With r2SCAN+rVV10, we obtain for VO(AsO4) (P21/c, monoclinic) a B_0 of 35 GPa.

Calculations on ordered Ga0.75Al0.25N (Cmc21, orthorhombic) with HSE06 yield a cell volume per atom of 11.1 Å3/atom.

Calculations on Ca4Fe6Ni5 (P-62m, hexagonal) with r²SCAN yield a heat of formation of 0.09 eV atom⁻¹.

With r²SCAN, we obtain for Pt3Ga3Ge4 (Im-3m, cubic) a net magnetic moment μ of 0.00 μB per atom.

With HSE06, we obtain for SrGa2O4 (I-4, tetragonal) a calculated minimum direct band gap of 4.85 eV.

Measurements on GeO2 (rutile, P42/mnm) find a band gap of 4.6 eV. Calculations on α-PbO2-type GeO2 (start: r²SCAN) with GW (G0W0@r2SCAN) yield a calculated VBM–CBM gap of 4.84 eV.

Calculations on Nb10O23 (001) (P-1, triclinic) with r²SCAN yield a γ_surf of 0.57 J m-2.

With r2SCAN+U, at the ground state's structure, we obtain for β-K2SO4-type Ba2SiO4 an estimated depth of the Ce³⁺ 5d level below the conduction band edge of 1.12 eV.

With r²SCAN, we obtain for Cs3Cu6Ti2ReTe4Se8 (001) (P1, triclinic) a γ_surf of 0.18 J m-2.

Calculations on Lu2W3O12 (R-3c, rhombohedral) (start: r²SCAN) with GW (G0W0@r2SCAN) yield a calculated VBM–CBM gap of 7.62 eV.

Calculations on Na5WSbSe2S6 (Pm) with r²SCAN yield a D_calc of 3.31 g/cm3, a decomposition energy ΔE_d (compound minus competing phases) of 15 meV/atom and an E_coh of 3.51 eV atom⁻¹.

Calculations on W5Ge3 (P4mm, tetragonal) with r²SCAN yield a cell volume per atom of 15.4 Å3/atom.

Calculations on La2Ti2O7 pyrochlore with r²SCAN yield a shear modulus μ of 94 GPa and an E of 243 GPa.

Calculations on LiTa3Os4 (P4/mmm, tetragonal) with r²SCAN yield a D_calc of 17.91 g/cm3, a decomposition energy ΔE_d (compound minus competing phases) of 20 meV/atom, an E_coh of 7.62 eV atom⁻¹ and a D(E_F) of 0.14 per eV per atom.

Calculations on LuY3O6 (R-3, rhombohedral) with HSE06 yield a calculated minimum direct band gap of 5.67 eV, a D_calc of 6.08 g/cm3 and a decomposition energy ΔE_d (compound minus competing phases) of 17 meV/atom.

With r2SCAN+rVV10, we obtain for the (0001) surface of Y4As2Te3 (P-3m1) a γ_surf of 0.16 J m-2.

With r²SCAN, we obtain for Y3Sc2Ga3O12 (P31m, trigonal) a B_0 of 176 GPa.

Calculations on La2ON (105) (I41/amd, tetragonal) with r2SCAN+rVV10 yield a work function Φ of 2.44 eV.

With r²SCAN, we obtain for BiGeBO5 (P31, trigonal) a calculated VBM–CBM gap of 3.96 eV.

Calculations on CuAl2SbTe2 (I-4m2) with r2SCAN+rVV10 yield a D_calc of 4.93 g/cm3, a decomposition energy ΔE_d (compound minus competing phases) of 31 meV/atom and an E_coh of 3.57 eV atom⁻¹.

With r²SCAN, we obtain for the (111) surface of half-Heusler MnIrSb (F-43m) a γ_surf of 1.13 J m-2.

Calculations on Ta5Si4 (P21/c, monoclinic) with r²SCAN yield a cell volume per atom of 15.6 Å3/atom.

Calculations on In2Ti6N7 (0001) (P63/mmc, hexagonal) with r²SCAN yield a work function Φ of 3.25 eV.

With r²SCAN, we obtain for NbAlB4 (P6/mmm, hexagonal) a D_calc of 5.09 g/cm3, a decomposition energy ΔE_d (compound minus competing phases) of 25 meV/atom and a D(E_F) of 0.12 per eV per atom.

With r²SCAN, we obtain for Nd7Ni6In2Sn (001) (Amm2, orthorhombic) a γ_surf of 0.76 J m-2.

With r²SCAN, we obtain for the H interstitial in NiZnP (P4/nmm, tetragonal) a binding energy E_b of one inserted H atom of -1.12 eV, a volume occupied by a single inserted H atom of 4.2 Å3 and a change in total cell magnetisation on addition of one hydrogen atom of 0.00 μB.

With r²SCAN, we obtain for AgCu3O4 (Cmmm, orthorhombic) a B_0 of 149 GPa.

Calculations on HgIn4Te2Se (P2/m, monoclinic) with r2SCAN+rVV10 yield a net magnetic moment μ of 0.00 μB per atom.

With r²SCAN, we obtain for Ti5Os2O2 (P4/mmm) a heat of formation of -1.61 eV atom⁻¹.

With r²SCAN, we obtain for NiCu4Zn4 (301) (I4/mmm, tetragonal) (slab: large) an E_ads(H) from r2SCAN of -0.38 eV, an E_ads(S) from r2SCAN of -1.39 eV and a difference in adsorption energies (H minus S) at the r²SCAN level of 1.01 eV.

Calculations on La2CuScO6 (P21/c, monoclinic) with r²SCAN yield a D_calc of 6.41 g/cm3, a decomposition energy ΔE_d (compound minus competing phases) of 48 meV/atom and an E_coh of 6.28 eV atom⁻¹.

Calculations on MnTiN2 (I41/amd, tetragonal) with r²SCAN yield a net magnetic moment μ of 0.93 μB per atom.